Calculated properties

According to PBEsol on r²SCAN geometries, one impact of a neutral 50 eV Ar atom on pristine (-111) facet of m-HfO2 (off-normal angle 30°, line of incidence missing O at 1.0 Å below the top by 1.97 Å and Hf at 1.5 Å below the top by 0.48 Å, substrate at 0 K, at the time of maximum projectile force) (remark: not checked against measurements; one trajectory, not a mean) has a potential energy relative to the slab at rest and the projectile at infinity of 34.06 eV.
At the r²SCAN ΔSCF on r²SCAN+rVV10 geometries level, a C atom (bonded to 3 H and C; one of 4 alike) of intact adsorbed Hf(NEtMe)4 on a-InGaZnO4 functionalized with OH at 6.9 groups/nm² (coverage = 0.43/nm2) (remark: its lab check passed, but had no case like this; one small patch, and a learned potential made the glass; the surface is metastable, as it has a lower form; at best metastable, as a reacted form is lower) shows a C 1s BE (vs. E_vac of the adsorbate-free surface, one-point calibration to experiment) of 289.80 eV.
According to r²SCAN+rVV10, the etch step (*Ge)GeBr3 + HBr(g) → *GeH + GeBr4(g) (HBr breaking the last Ge-Ge back bond; once the site has reacted with 2 HBr) on Ge(100)-(2×1), with one Br on each dimer atom (1.28 nm² cell) (remark: not checked against measurements; includes the strain of a crowded layer) has an adsorption energy E_ads before reaction (negative = exothermic) of -0.20 eV.
According to HSE06 hybrid DFT, an O atom (bonded to 1 H at 0.97 Å and 3 Hf at 2.18 to 2.33 Å; bonded to the added H; 3.2 Å into the amorphous HfO2 from the interface) at interstitial H (charge +1; 4.0 Å into the amorphous HfO2 from the interface) in a stack of all-amorphous HfO2-on-SiO2 stack (remark: one small model of the interface; includes a wider rearrangement of the stack) has an IAO atomic charge of oxygen in the electronic ground state of -0.76 e.
At the HSE06 hybrid DFT level, a Si vacancy near the interface of SiO2 on Si(001) (model 3) (7.6 Å into the Si from interface 1, at a site bonded to 4 Si) (remark: one site in one model; this method missed its lab check) shows a vertical (Franck–Condon) transition level from charge state +1 to 0, above E_V of Si of 0.33 eV, a Franck-Condon relaxation energy in charge state 0 after the vertical transition from +1 of 0.19 eV and an offset ΔQ of the potential energy minima in the configuration coordinate diagram, +1/0 of 8.2 amu^½ Å.
At the r2SCAN meta-GGA level, Ge on Al's site next to Li on Al's site in wurtzite AlN (space group P63mc) (charge -1) shows a mean Bader charge per atom for 2 Al atoms lying 3.4 Å from the defect center of 2.41 e, a Bader atomic charge at a single Al site (distance to defect centre: 3.8 Å) of 2.41 e, a mean Bader charge per atom for 2 Al atoms lying 4.1 Å from the defect center of 2.41 e and a mean Bader charge per atom for 2 Al atoms lying 4.4 Å from the defect center of 2.41 e.
At the r2SCAN meta-GGA level, InAlP2 (P-4m2) with Cd on 12.5% of the Al sites (1.4×10²¹ cm⁻³) (ordered alloy, periodic array of neutral dopants, at the undoped r2SCAN lattice, no spin-orbit coupling) (remark: not checked against measurements) shows a Γ→Z conduction valley energy at fraction 0.21 relative to the conduction band edge (undoped host) of 0.133 eV, a change in the conduction valley energy at 0.21 of the Γ→Z path relative to the band edge due to doping of -0.027 eV, a separation of the R conduction valley above the conduction band edge in the pristine host of 0.264 eV and a variation with doping of E_c,R − E_CBM of -0.053 eV.
According to r²SCAN+rVV10, Sr:HfO2, tetragonal P42/nmc, 3.12% cation-site substitution with 1.56% compensating and 1.56% additional uncompensated O-site vacancies (zero pressure, one Hf31SrO62 SQS) (remark: the tetragonal cell is distorted, and is tetragonal only on average) has a mean Born effective charge on Sr atoms of 2.62 e, a mean Born effective charge on Hf atoms of 5.15 e and a mean Born effective charge on O atoms of -2.62 e.
At the r²SCAN+rVV10//rev-vdW-DF2 level, Ir(hfac)(CO)2 adsorbed on Ir(211) precovered with 5.5 H per nm² (1.82 nm² cell, hfac: hexafluoroacetylacetonate) (remark: the same calculation in rev-vdW-DF2 missed its lab check on clean surfaces) shows an adsorption energy E_ads (negative = bound) of -3.72 eV.
At the binary-encounter-Bethe (BEB) theory on G0W0 levels//ωB97X-D3(BJ) level, gaseous AlMe(OiPr) (name: isopropoxo(methyl)aluminium) (remark: not checked against measurements) shows a total electron-impact ionization cross section at 50 eV of 16.5 Å², a total electron-impact ionization cross section at 70 eV of 17.2 Å², a total electron-impact ionization cross section at 100 eV of 16.6 Å², a total electron-impact ionization cross section at 200 eV of 13.0 Å², a total electron-impact ionization cross section at 500 eV of 7.54 Å² and a total electron-impact ionization cross section at 1000 eV of 4.55 Å².
At the r²SCAN+rVV10 level, a shorted capacitor of polar (Pca21) Hf0.5Zr0.5O2 (001) between Si-ended CoSi2(001) electrodes (8 cation planes thick, ordered alloy, fluorite-type CoSi2 strained to fit the film, abrupt single-domain model, polarization counted from cubic fluorite, with 1 O added for each outermost cation at its top interface, polarized toward the top interface, planes counted from the interface that the polarization points away from) (remark: not checked against measurements; the electrode is strained by up to 5.1%; an electrode reconstructed) shows a g(E_F) for cation layer 7 of 0.0015 per eV per cation and a g(E_F) for cation layer 8 of 0.012 per eV per cation.
At the GGA-PBEsol level, randomly placed Si atoms on Al sites in CuAl2 (space group I4/mcm) (2.9 per 100 lattice sites, or 4% of the Al sites) shows a shortest Si–Si distance of 3.24 angstrom, a minimum Si–Cu nearest-neighbor distance of 2.47 angstrom, a minimum Si–Al nearest-neighbor distance of 2.55 angstrom, a shortest Cu–Cu distance of 2.37 angstrom, a minimum Cu–Al nearest-neighbor distance of 2.50 angstrom and a shortest Al–Al distance of 2.68 angstrom.
According to rev-vdW-DF2, an ordered monolayer of the carboxylic acid C19H38O2 (R-COOH → RCOO* + H*, R = octadecyl, H* on a surface anion) on rutile SnO2, clean (110) surface (coverage 3.11 molecules nm⁻², 2 per surface cell) (remark: this kind of calculation missed its lab check; sensitive to the slab's thickness) has a monolayer thickness d between the uppermost atoms of the uncoated substrate and of the molecules, neglecting H of 13.9 angstrom.
At the r²SCAN + T-matrix and Boltzmann transport level, a substitutional iron impurity at the carbon site (Fe_{C}) in β-silicon carbide (Q = +3 e, N_unpaired = 3, Fe shifted off the lattice site (quasi-interstitial with adjacent vacancy), free-carrier scattering omitted, N_defect = 1 x 10^20 cm^-3) (remark: this method missed its lab check on dopants that give free carriers; leaves out scattering by the defect's spin or reorientation; may not be converged in the phonon mesh) shows a lattice thermal conductivity at 300 K with defect scattering from the mass difference only of 276 W m-1 K-1.
At the DD-r²SCAN level, the tin–lithium complex (Sn_{Zn}–Li_{Zn}) in zinc oxide (ZnO) (lowest formation energy configuration for each q) (remark: not checked against measurements) shows a minimum principal component of the elastic dipole tensor, charge state +1, Fermi level at the valence band maximum (positive for expansion) of 1.8 eV, a middle of the three eigenvalues of the elastic dipole P, charge state q = +1, Fermi level pinned at the VBM, P > 0 for expansion of 9.2 eV and an elastic dipole tensor, max. principal value (q = +1, E_F at VBM, > 0 for expansion) of 9.4 eV.
At the r2SCAN meta-GGA level, an O atom (bonded to 1 In and 2 Ga at 1.86 to 2.08 Å) in In-Ga-Zn oxide (amorphous, 3:1:1 metal atomic ratio) (sample 8, generated by quenching, no defect introduced) (remark: such values missed their lab check; a learned potential made the glass) shows a ¹⁷O quadrupole coupling constant (C_Q) of 6.10 MHz and a η_Q of 0.30.
At the RPBE level, a single palladium atom on the (111) face of rhodium (remark: the same calculation in r2SCAN+rVV10 missed its lab check on barriers) shows an E_d (hopping, easiest direction) of 0.110 eV.
According to RPBE//r²SCAN+rVV10, the reaction Zr* + 4 F* + TMEDA(g) → Zr vacancy + ZrF4(TMEDA)(g) (TMEDA = tetramethylethylenediamine) at a top Zr atom (originally bonded to 6 F) on amorphous form of ZrF4 (1.39 nm² supercell) (remark: not checked against measurements; one site of one small amorphous model) has an overall reaction energy, normalized per atom removed of 0.44 eV.
At the r²SCAN on HSE06 geometries level, the zirconium–fluorine complex (Zr_{Y}–F_{O}) in cubic yttrium oxide (charge -1, spin 1/2, on the Y site with 6 O at a mean 2.28 Å, about C1 symmetry, nucleus: Y with 6 O at 2.24 to 2.38 Å, 3.71 Å from the atom with the most spin) shows an atomic spin population (Voronoi partitioning) of 0.130 electrons.
According to r²SCAN+rVV10//rev-vdW-DF2, Al(C2H5)3 adsorbed on Al-terminated γ-TiAl(110) precovered with 8.8 Cl per nm² (1.37 nm² cell) (remark: the same calculation in rev-vdW-DF2 missed its lab check on clean surfaces; the surface itself rearranges; the layer rearranges into a lower form than its reference; an adsorbed state may be short-lived; it may split as it lands; the search may have missed a lower arrangement of the layer; may include a further rebuilding of the surface; the layer is metastable; the slab's lower magnetic state isn't used; it binds differently on the clean surface) has a change in adsorption energy relative to the clean surface (positive = weaker binding) of 0.62 eV.
According to optB88-vdW//rev-vdW-DF2, the reaction Mo2N(s) + MoI4(g) → 2 MoI2(s) + MoN(s) (remark: this method missed its lab check, putting depositions too far uphill) has a reaction energy without zero-point or thermal corrections of -2.88 eV, a reaction free energy ΔG(T = 200 °C, p_i = 1 bar for each gas) of -1.62 eV, a reaction free energy ΔG(T = 300 °C, p_i = 1 bar for each gas) of -1.37 eV and a reaction free energy ΔG(T = 400 °C, p_i = 1 bar for each gas) of -1.12 eV.
At the ωB97M-V/SMD//B3LYP-D4 level, the Hf–N bond-breaking step in wet etching of surface-oxidized hafnium nitride by aqueous H2O2 (HfF3-NHHf(OH)3 cluster, no O–O scission) (3 additional explicit waters, etchant concentration 1 mol/L, via initial coordination of the entering group to the metal) (remark: this method missed its lab check; includes the metal's uptake of water; the metal may hold too few waters; forms with a further bridge, which can be much lower, were left out) shows an electronic energy of the entrance-channel complex relative to the separated-reactant asymptote of -267.7 kJ/mol, an electronic energy of the first transition state (Hf-O bond formation) relative to the separated reactants of -243.2 kJ/mol, an electronic energy of intermediate I1 (bond retained, non-aqua ligand newly attached to the metal) measured from the separated-reactant limit of -269.4 kJ/mol, an electronic energy ΔE of the second TS (transfer of H) measured from the separated reactants of -264.8 kJ/mol, an E_el(INT2) − E_el(separated reactants) with the bond intact and a new non-H2O ligand on the metal of -291.1 kJ/mol and a third-step (Hf–N bond scission) transition-state electronic energy relative to the reactants at infinite separation of -212.5 kJ/mol.
According to HSE06 ΔSCF on r²SCAN geometries, an In atom (neighbours O at 2.09, 2.13, 2.22, 2.26 and 2.33 Å; H at 1.92 Å; nearest metal Zn at 2.92 Å; 1.92 Å from the defect) at interstitial H (charge -1; as H on metal; nearest metals In at 1.9 Å, In at 2.0 Å, In at 3.0 Å, Zn at 3.5 Å and Zn at 3.6 Å) in amorphous In-Ga-Zn oxide (In:Ga:Zn = 2:1:3) (remark: not checked against measurements; a learned potential made the glass; usually not the lowest form at this charge; includes a lasting rearrangement of the glass; without the cell's charged background, about 0.2 eV higher per unit of positive charge) has a XPS chemical shift ΔE_b of the In 3d level relative to its mean in the defect-free film of -0.17 eV.
At the HSE06 hybrid DFT level, a substitutional rhenium impurity at the zinc site (Re_{Zn}) in cubic Mg1 Se4 Zn3 (space group P-43m, no. 215) (ordered phase of the alloy) shows a ZPL of the conduction-band-to-defect transition (initial charge state +2) of 1.92 eV, a relaxation energy E_rel (electron capture, initial charge +2) of 0.25 eV, a ⟨ħω⟩ (e⁻ capture, initial q = +2) of 28 meV, a S (Huang–Rhys, lower bound) for e⁻ capture at q = +2 of 9.2, a classical CC-diagram barrier to nonradiative electron trapping by a defect of charge +2 of 2.74 eV and an E_em (radiative e⁻ capture, initial charge +2) of 1.67 eV.